FeCo5, (010) slab, roughly 10 Å in thickness, outermost Co sites occupied by Pt
functional: PBEsol
work function φ: 5.4 eV

InGa4As4Sb in Cm, neutral arsenic vacancy (site 4 of 4), vs. pure elements, 30 atoms/cell
functional: HSE06
remark: doubtful: it includes the strain energy of another functional's geometry
E_f: 3.9 eV

Cu2Al3 in P-3m1, gallium on the copper site, 1 out of 12
functional: r2SCAN
density of states within about 0.4 eV of the Fermi energy: 0.264 states/eV per atom

BaCuZnAl in R3m, Cd substituting for Al, 1 in 8
functional: r2SCAN
ΔE_sub: 0.4 eV

W3VS7Se in Pm, neutral vanadium-on-tungsten antisite defect (next to 4 S and 2 Se), simulation box of 24 atoms
functional: r2SCAN+D3(BJ)
density of states within about 0.4 eV of the Fermi energy: 0.392 states/eV per atom

In2Al4PSb5 in P1, neutral P-on-Al antisite (site 1 of 4), 24-atom cell
functional: HSE06
calculated energy gap between occupied and unoccupied states: 0.000 eV

PdCo2Ge2 in P4/mbm, (100) surface, 6.8 Å film
functional: HSE06
remark: doubtful
work function φ: 4.6 eV

TiCu6GeSe8 in I-4m2, neutral selenium vacancy (next to 3 Cu and 1 Ti), simulation box of 32 atoms
functional: PBEsol
average nearest-neighbor outward relaxation at the defect site: 0.815 Å
maximum displacement of a host atom from its unrelaxed position: 1.816 Å

ordered Hg0.75Zn0.25Te in R3m, (11-20) face, 9.1 Å thick
functional: r2SCAN
average nearest-neighbor distance ⟨dNN⟩: 2.712 Å
distance between the top and bottom atomic planes of the slab: 7.606 Å
shortest interatomic distance: 2.599 Å

InAl2Sb3 in C2, (100) face, 13.3 Å thick
functional: HSE12
conduction band minimum below the vacuum level: 3.8 eV

cubic perovskite TlMnCl3
functional: PBEsol+DMFT
largest local d moment surviving at long times in the paramagnet: 4.855 Bohr magnetons
highest instantaneous on-site magnetic moment of the d electrons: 4.869 Bohr magnetons

ScTi2PtN in I4/mcm
functional: HISS
density of states within about 0.2 eV of the Fermi energy: 0.185 states/eV per atom

CsKZn2As2 in P-3m1, (11-20) face, 4.2 Å thick
functional: r2SCAN+D4+SOC
remark: doubtful: it includes the strain energy of another functional's geometry
E_surf: 0.4 J m⁻²

GeNO2 in Pm, neutral nitrogen vacancy (site 1 of 2), simulation box of 32 atoms
functional: M06-SX
calculated widest band gap in the vicinity of the Fermi level: 5.896 eV
calculated energy gap between occupied and unoccupied states: 5.896 eV
total spin moment ms of the cell: 3 Bohr magnetons

La6As3Bi2Sb in C2/m
functional: PBEsol
volume: 32 A^3/atom

LaTa2Ir2 in I4/mmm
functional: sX-LDA
density of states within about 0.4 eV of the Fermi energy: 0.538 states/eV per atom